## exit-channel complex of the gas-phase RhCl(CO)<sub>2</sub> + AlH<sub>3</sub> → RhH(CO)<sub>2</sub> + AlH<sub>2</sub>Cl ligand exchange, multiplicity: singlet
ωB97X-D3(BJ) results
Rh-Cl distance (bond that the reaction breaks): 3.93 Å
Rh-Cl Mayer bond order (bond that the reaction breaks): 0.00
Al-H distance (bond that the reaction breaks): 1.79 Å
Al-H Mayer bond order (bond that the reaction breaks): 0.45
Rh-H distance (bond that the reaction forms): 1.69 Å
Rh-H Mayer bond order (bond that the reaction forms): 0.46